a mean-field microkinetic model on optB88-vdW//rev-vdW-DF2 (worse than guessing on published processes) gives thermal atomic layer deposition of Rh on the (111) face of rhodium from dicarbonyl(η5-ethylcyclopentadienyl)rhodium(I) and then H₂O (doses: 10 Pa for 2 s then 100 Pa for 10 s, with 5 s purges) (remark: this model missed its lab check; the model has no sink for the precursor's carbon, so any that stays limits growth; no sign that the precursor is stable) an ALD window upper limit (scan range 50–400 °C) of 400 °C.

a mean-field microkinetic model on r²SCAN+rVV10//rev-vdW-DF2 (worse than guessing on published processes) gives thermal ALD of Ru on Ru(0001) from Ru3(CO)12, then NH3, then H2 (doses: 10 Pa for 2 s then 100 Pa for 10 s then 100 Pa for 10 s, with 5 s purges) (remark: this model missed its lab check; the model has no sink for the precursor's carbon, so any that stays limits growth; no sign that the precursor is stable) an ALD window upper limit (scan range 50–400 °C) of 100 °C.